RPBE//rev-vdW-DF2 predicts that the reaction Ru(cymene)(tmm)* → Ru(CH2C(CH)CH2)(cymene)* + H* on Ru(0001) precovered with 3.8 NH per nm² (1.59 nm² cell, cymene: p-cymene, tmm: trimethylenemethane) (remark: any barrier to entering the layer is left out; the top lies below the separated reactants or products) has a transition-state energy relative to the gas-phase reactant of 1.69 eV. rev-vdW-DF2 predicts that the reaction HCOOH* → HCOO* + H* on Mo(321) precovered with 3.6 N(CH3)2 per nm² (1.11 nm² cell) (remark: this method missed its lab check on clean surfaces' barriers; any barrier to entering the layer is left out) has a transition-state energy relative to the gas-phase reactant of -1.00 eV.